Calculated properties

Calculations on LaYAg2Bi4 [P4mm, no. 99] with r²SCAN+rVV10 yield a R at λ = 450 nm of 53 %, a R at λ = 550 nm of 51 %, a R at λ = 633 nm of 52 % and a R at λ = 650 nm of 51 %.

With r²SCAN+U, we obtain for Ag5Ni2F12 [C2/m, no. 12] an elastic constant C11 of 97.8 GPa, an elastic constant C12 of 56.9 GPa, an elastic constant C13 of 33.2 GPa, an elastic constant C22 of 111 GPa, an elastic constant C23 of 34.9 GPa and an elastic constant C33 of 58.7 GPa.

Calculations on V2ZnAl [P4/mmm, no. 123] with DFT-r2SCAN yield a volume scaling exponent of the magnetic moment of 1.86 and a bulk modulus of 118 GPa.

Calculations on K6CuF12 [R-3, no. 148] with DFT-r2SCAN yield an E_form of -2.28 eV atom⁻¹.